{"compound": "Sn at the Σ5 (310)[001] symmetric tilt grain boundary in fcc Rh", "system": "one solute atom per 0.91 nm²", "method": "r2SCAN meta-GGA", "remark": "not checked against measurements", "FS segregation energy with the solute staying at the site exposed by cleavage, substitutional site in bulk Rh as zero (negative = bound) [eV]": -1.40}
{"compound": "tungsten at the coincidence-lattice interface of rhodium (111) with the nitrogen-terminated (111) face of TiN", "system": "area per solute 1.00 nm², supercell with 16:13 surface cells, rotation angle 13.9°, in-plane strains in TiN of -0.4% and -0.4%", "method": "r2SCAN meta-GGA", "remark": "not checked against measurements; an idealized interface, with no sites tried inside the TiN; the host has moments that may be an artifact", "fracture-surface segregation energy of a solute in Rh, from a bulk substitutional site to the Rh fracture surface, negative if bound [eV]": -0.30}